When a H interstitial (H_i) in hexagonal La3CoWO6S3 (P63/m) is calculated with HSE06, the transition level above valence band (+1/0) is 0.95 eV and the transition level below conduction band (+1/0) is 1.03 eV.
We ran r2SCAN on orthorhombic UNiSi (Pnma) and found that its plasma frequency is 1.18 eV, its rms Fermi velocity is 1.14 ×10⁵ m/s, its resistivity times mean free path is 43.6 ×10⁻¹⁶ Ω m², its lowest plasma frequency is 0.97 eV, its highest plasma frequency is 1.38 eV and its resistivity times mean free path along best axis is 33.9 ×10⁻¹⁶ Ω m².
We ran r2SCAN with HSE06 band edges on La on the Ba site (LaBa) in dolomite-type BaTi(BO3)2 (growth conditions most conducive to defect formation) (remark: further charges may be stable; The perfect crystal gains by a distortion that a defect or a carrier set off in another calculation, so it is probably unstable at 0 K, and these numbers are for the undistorted form) and found that its formation energy with Fermi level at valence band top (charge +1) is -2.82 eV and its formation energy with Fermi level at valence band top (charge 0) is 0.54 eV.
We ran r2SCAN with spin–orbit coupling on hexagonal ZrFe6Sn6 (P6/mmm) and found that its orbital moments (spins along c, Fe) is 0.073 μB and its orbital moments (spins along a, Fe) is 0.078 μB.
When triclinic C13H13N3O5 (P-1) is calculated with r2SCAN+rVV10 shifted to the HSE06 gap, the refractive index at 589 nm is 3.12.
We ran r2SCAN on the 197Au Mössbauer parameters of tetragonal CaYAu2 (P4/mmm) and found that its quadrupole splitting (Au) is -1.04 mm/s, its field gradient Vzz (Au) is -9.20 ×10²¹ V/m² and its field gradient's asymmetry (Au) is 0.64.
When a Sn vacancy (VSn) in monoclinic SnGeS3 (P21/c) is calculated with HSE06 (remark: further charges may be stable), the transition level above valence band (+2/0) is 0.24 eV and the transition level above valence band (0/-2) is 0.51 eV.
When tetragonal BaCa2Ag2 (I4/mmm) is calculated with r2SCAN, the resistivity times mean free path along worst axis is 51.3 ×10⁻¹⁶ Ω m².
When orthorhombic Zr5Co6Zn (Immm) is calculated with r2SCAN with spin–orbit coupling, the magnetic anisotropy constant is 0.022 MJ/m³ and the magnetic anisotropy energy is 0.0043 meV per magnetic atom.
We ran r2SCAN with HSE06 band edges on Al on the Ge site (AlGe) in orthorhombic BaGe2O5 (Cmce) (8f (0, 0.17, 0.82), growth conditions giving the lowest defect formation energy) (remark: further charges may be stable) and found that its formation energy with Fermi level in mid gap is 0.73 eV.
When alpha-Zr(SO4)2 (300 K) is calculated with r2SCAN, the lattice thermal conductivity (a) is 1.4 W/(m K) and the lattice thermal conductivity (b) is 1.9 W/(m K).
We ran r2SCAN on monoclinic BaP2O6 (P21/c) (600 K) and found that its frequency below which heat is carried in 100 nm grains (90%) is 901 cm-1.
We ran r2SCAN with spin–orbit coupling on MnAu2 (I4/mmm) and found that its orbital moments (spins along a, Mn) is -0.012 μB.
When Se on the Si site (SeSi) in Si0.4286N0.5714 glass (mean of the individual site values) is calculated with r2SCAN (remark: the same calculation in HSE06 failed its lab check in oxides; a learned potential made the glass), the transition level above valence band (+2/+1) is -0.15 eV and the transition level above valence band (+2/0) is -0.09 eV.
We ran r2SCAN on rhombohedral SrMg3(CO3)4 (R32) (600 K) and found that its lattice thermal conductivity is 2.2 W/(m K), its isotopically pure lattice thermal conductivity is 2.2 W/(m K), its lattice thermal conductivity in 100 nm grains is 2.1 W/(m K), its lattice thermal diffusivity is 0.69 mm²/s and its heat capacity weighted anharmonic linewidth percent of frequency is 3.8.
We ran r2SCAN on Co57Sc12B31 glass (at.%) (remark: a learned potential made the glass; the density missed its lab check) and found that its mean coordination by solid-angle shells is 11.635 and its mean bond length by solid-angle shells is 2.422 Å.
When monoclinic RbAuBr4 (P21/c) is calculated with r2SCAN+rVV10, the quadrupole coupling size (Au) is 66.3 MHz and the highest NQR line (Au) is 35.0 MHz.
When CaMg2PtAl3Ge2 (Amm2) is calculated with r2SCAN, the field gradient Vzz (Pt) is 5.97 ×10²¹ V/m² and the field gradient's asymmetry (Pt) is 0.17.
When the 197Au Mössbauer parameters of orthorhombic La4AuTe3 (Cmmm) is calculated with r2SCAN+rVV10, the quadrupole splitting (Au) is -2.69 mm/s, the field gradient Vzz (Au) is -22.6 ×10²¹ V/m² and the field gradient's asymmetry (Au) is 0.88.
When tetragonal MgHfIrPt (I-4m2) is calculated with r2SCAN, the quadrupole coupling size (Hf) is 396 MHz, the highest NQR line (Hf) is 84.9 MHz, the field gradient Vzz (Ir) is 4.08 ×10²¹ V/m², the field gradient's asymmetry (Ir) is 0.00, the quadrupole coupling size (Ir) is 80.5 MHz and the highest NQR line (Ir) is 40.3 MHz.
When rhombohedral CaMoF6 (R-3) is calculated with GW (G₀W₀@r2SCAN), the distance between the two spins' valence tops is 4.41 eV, the quasiparticle weight at valence top is 0.71 and the quasiparticle weight at conduction bottom is 0.70.
When monoclinic Cu3GeO2(PO4)2 (P21/m) (300 K) is calculated with r2SCAN, the lattice thermal conductivity (a) is 3.2 W/(m K), the lattice thermal conductivity (b) is 2.8 W/(m K) and the lattice thermal conductivity (c) is 2.2 W/(m K).
When the 193Ir Mössbauer parameters of hexagonal Sc2IrGa3 (P63/mmc) is calculated with r2SCAN, the quadrupole splitting (Ir) is 1.65 mm/s, the field gradient Vzz (Ir) is 10.7 ×10²¹ V/m² and the field gradient's asymmetry (Ir) is 0.00.
We ran r2SCAN with spin–orbit coupling on trigonal LuCrPoO6 (P-31c) and found that its magnetic anisotropy constant is 0.18 MJ/m³ and its magnetic anisotropy energy is 0.13 meV per magnetic atom.
We ran r2SCAN with HSE06 band edges on W on the Zr site (WZr) in orthorhombic ZrO2 (Pca21) (remark: further charges may be stable) and found that its zero phonon line (hole capture at charge +1) is 3.24 eV, its relaxation energy (hole capture at charge +1) is 0.84 eV, its mean phonon energy (hole capture at charge +1) is 76 meV, its lower bound on the Huang Rhys factor (hole capture at charge +1) is 11.1, its classical barrier to nonradiative capture (hole capture at charge +1) is 1.72 eV and its emission peak if radiative (hole capture at charge +1) is 2.40 eV.
When hole transport in orthorhombic BiInS3 (Pnma) is calculated with HSE06 with spin–orbit coupling, the highest power factor over relaxation time (900 K) is 50 ×10¹⁰ W/(m K² s).
When tetragonal ScV2Pd9 (P4/mmm) is calculated with r2SCAN with spin–orbit coupling, the orbital moments (spins along c, V) is 0.002 μB and the orbital moments (spins along a, V) is 0.004 μB.
We ran r2SCAN on hexagonal CdThMo3O12 (P63/m) (300 K) and found that its four phonon percent of heat carrying phonons scattering is 7 and its tunnelling percent of conductivity is 29.
We ran r2SCAN+rVV10 shifted to the HSE06 gap on triclinic C14H14CdCl2N2O (P-1) and found that its Abbe number is 5.5.
When Zn2MnSe3 (Cc) is calculated with r2SCAN, the rms displacement along one axis at 0 K (Zn) is 0.049 Å, the rms displacement along one axis at 0 K (Mn) is 0.051 Å and the rms displacement along one axis at 0 K (Se) is 0.043 Å.
When orthorhombic V2O5 (Pnma) is calculated with r2SCAN+rVV10 and r2SCAN, the electron polaron mass is 13 m_e and the hole polaron mass is 13 m_e.
We ran HSE06 on Cr on the Ge site (CrGe) in zinc blende GeSi and found that its transition level above valence band (0/-1) is 0.59 eV and its transition level below conduction band (0/-1) is 0.51 eV.